First-principles data

Crystal  Symmetry  Case  Theory  Remark  Result
LuO₄V  C2/c  selenium at the vanadium position (Se_V), substituted fraction x = 1/4  vdW-DF-cx  -  net spin moment of the cell 0.999 μB; largest spin moment on one atom 0.221 μB
BrCl₃Zn₂  Pmm2  selenium at the chlorine position (Se_Cl) (site 3 of 3), substituted fraction x = 1/12  DFT (LDA)  -  net spin moment of the cell 0.999 μB; largest spin moment on one atom 0.357 μB
Co3CuN  Pm-3m  B substituting for N, 1 in 8  DFT-HSE06  -  net spin moment of the cell 43.8 μB; largest spin moment on one atom 1.956 μB
InNbO4  P2/c  Mo substituting for In, 1 in 4  TASK  -  net spin moment of the cell 3 μB; largest spin moment on one atom 2.551 μB
CdIn₄O₈Zn  R3m  neutral indium vacancy (V_In) (4-fold site), 28-atom simulation cell  DFT-PBEsol  -  net spin moment of the cell 3 μB; largest spin moment on one atom 0.557 μB
ScZnCrO4  Imma  neutral Sc vacancy, 28-atom cell  DFT-r2SCAN  doubtful  net spin moment of the cell 0.080 μB; largest spin moment on one atom 1.967 μB
CsLi2H3O3  P21/m  P substituting for O (site 2 of 3), 16.7% P  DFT-r2SCAN  -  net spin moment of the cell 1 μB; largest spin moment on one atom 0.116 μB
hexagonal YH3O3  P63/m  Ba substituting for Y, 1 in 4  DFT-r2SCAN  -  net spin moment of the cell 0.947 μB; largest spin moment on one atom 0.091 μB
Cl₆KNiRh  P312  neutral interstitial krypton (Krᵢ), 27-atom simulation cell  DFT-PBEsol  -  net spin moment of the cell 5.999 μB; largest spin moment on one atom 1.413 μB
CdMg₃S₄  P4̄3m  thallium at the cadmium position (Tl_Cd), substituted fraction x = 1/8  r2SCAN+D3(BJ)-ATM  -  net spin moment of the cell 1 μB; largest spin moment on one atom 0.220 μB
Eu₃GaO₆  Cmc2₁  neutral interstitial xenon (Xeᵢ), 40-atom simulation cell  DFT-r2SCAN  -  net spin moment of the cell 72 μB; largest spin moment on one atom 5.963 μB
SrCa5S6  C2/m  P substituting for S (site 2 of 2), 1 in 24  DFT-r2SCAN  -  net spin moment of the cell 1 μB
Cs₂I₄Te  I4/mmm  bismuth at the tellurium position (Bi_Te), substituted fraction x = 1/4  r2SCAN+D3(BJ)  -  net spin moment of the cell 1 μB; largest spin moment on one atom 0.508 μB
ilmenite-type CuO₃V  R3̄  cadmium at the vanadium position (Cd_V), substituted fraction x = 1/8  mBEEF  -  net spin moment of the cell 3 μB; largest spin moment on one atom 0.524 μB
K2SrTa2O7  I4/mmm  neutral O vacancy (site 1 of 3), 24-atom cell  DFT-HSE06  doubtful  net spin moment of the cell 0.500 μB; largest spin moment on one atom 0.014 μB
BaF₆Sn  Fm3̄m  neutral fluorine vacancy (V_F), 32-atom simulation cell  DFT-r2SCAN  -  net spin moment of the cell 1.001 μB; largest spin moment on one atom 0.367 μB